First-principles data

Crystal; Functional; Remark; log₁₀ of the rate coefficient in cm³ molecule⁻¹ s⁻¹ at 100 °C in the high-pressure limit; log₁₀ of the rate coefficient in cm³ molecule⁻¹ s⁻¹ at 200 °C in the high-pressure limit; log₁₀ of the rate coefficient in cm³ molecule⁻¹ s⁻¹ at 300 °C in the high-pressure limit; log₁₀ of the rate coefficient in cm³ molecule⁻¹ s⁻¹ at 400 °C in the high-pressure limit
the gas-phase protolysis SiCl4 + PH3 → PH2SiCl3 + HCl; transition-state theory with Eckart tunneling on PBE0-D3(BJ)//ωB97X-D3(BJ); the same calculation in ωB97M-V missed its lab check on rates; -34.3; -29.7; -26.7; -24.5
protonolysis reaction BCl(OCH3)2(g) + CH3OH(g) → B(OCH3)3(g) + HCl(g); transition-state theory with Eckart tunneling on PW6B95-D3(BJ)//ωB97X-D3(BJ); the same calculation in ωB97M-V missed its lab check on rates; -19.2; -18.3; -17.7; -17.2
gas-phase ligand exchange between MoO2Br2 and Ga(CH3)3 to form MoO2(CH3)Br and Ga(CH3)2Br; transition-state theory with Eckart tunneling on r2SCAN-D4//ωB97X-D3(BJ); "not checked against measurements; overstated, as the saddle lies below the reactants"; -15.1; -15.2; -15.2; -15.2
protonolysis reaction WF3I3(g) + HI(g) → WF2I4(g) + HF(g); transition-state theory with Eckart tunneling on PW6B95-D3(BJ)//ωB97X-D3(BJ); the same calculation in ωB97M-V missed its lab check on rates; -24.3; -22.2; -20.8; -19.8
gas-phase insertion reaction of GeH2 with SiH2Cl2 giving GeH2ClSiH2Cl; transition-state theory with Eckart tunneling on PW6B95-D3(BJ)//ωB97X-D3(BJ); "the same calculation in ωB97M-V missed its lab check on rates; may be far slower at low pressure"; -14.0; -13.9; -13.8; -13.7
protonolysis reaction MoHCl3(g) + H2(g) → MoH2Cl2(g) + HCl(g); transition-state theory with Eckart tunneling on r2SCAN-D4//ωB97X-D3(BJ); the same calculation in ωB97M-V missed its lab check on rates; -28.8; -25.1; -22.7; -20.9
MoO2I2 + SiH2Cl2 → MoO2(SiHCl2)I + HI (silylation, gas phase); transition-state theory with Eckart tunneling on ωB97M-V//ωB97X-D3(BJ); not checked against measurements; -37.4; -32.6; -29.5; -27.2
the gas-phase protolysis AlF2I + HI → AlFI2 + HF; transition-state theory with Eckart tunneling on CCSD(T)//ωB97X-D3(BJ); "the same calculation in ωB97M-V missed its lab check on rates; its basis overbinds saddles with such heavy atoms, so the barrier is probably too low"; -14.9; -14.3; -14.0; -13.8